DFT results

Hg₃SSe₂ (Cmc2₁)
functional: r2SCAN0
calculated band gap: 0.36 eV

Ba₃Cr₂S₆ (R3̄c)
functional: r2SCAN
remark: not the ground state
lattice constant a: 11.89 Å
lattice constant c: 12.89 Å

BaPdSr₂(001) surface (Cmcm), 15.5 Å thick
functional: HSE12s
remark: doubtful: it includes the strain energy of another functional's geometry
surface energy: 0.33 J/m2

Ba₂FeO₆Ru (Fm3̄m), iridium-on-iron substitution (IrFe), substitution level 1/4
functional: r2SCAN
remark: not the ground state
density of states within about 0.4 eV of the Fermi level: 0.193 states/eV per atom
spin polarisation near the Fermi level: 10.29 %
net spin moment of the cell: 26.14 μB
largest spin moment on one atom: 3.976 μB